Computed values

Calculations on volume diffusion of bismuth in copper with PBEsol (remark: the same calculation in r2SCAN missed its lab check) yield a relative stability of substitutional Bi (energy above the lowest-energy Bi state there) of 0.00 eV and a relative energy of the substitutional Bi–vacancy pair on Cu sites, referenced to the most stable Bi state there of 0.64 eV.